Computed values

formula & symmetry & case & functional & calculated band gap [eV] \\
\hline
MgAl$_2$Se$_4$ & I$\bar{4}$ & - & evGW0@r2SCAN & 4.45 \\
Ge2SSe3 & Cm & -3.6% biaxial strain in the (001) plane, other dimensions held & r2SCANh & 1.80 \\
γ''-NbNi3 & I4/mmm & -0.5% uniaxial strain along [110] & LDA & 0.00 \\
In$_2$Al$_2$Sb$_3$As & R3m & - & HSE06 & 0.41 \\
aluminum monotelluride (AlTe) & Fm$\bar{3}$m & +1.5% uniaxial strain along [001], other dimensions held & HSE06 & 0.00 \\
InMoO$_4$F & C2/m & - & DD-RSH-CAM & 7.76 \\
IrPt$_2$Ag & Pmmm & on the lattice of IrPt2Cu & PBEsol+SOC & 0.00 \\
W$_2$NiAl$_3$ & R$\bar{3}$m & -4.5% uniaxial strain along [0001] & PBEsol & 0.00 \\
AuGaSe$_2$ & R$\bar{3}$m & - & TASK & 0.78 \\
PbTi2SnO6 & Amm2 & - & HSEsol+SOC & 2.43 \\
BaGeAs$_2$O$_8$ & C2/m & - & PBEsol & 3.02 \\
YNiSi2 & R-3m & - & HSE12 & 0.00 \\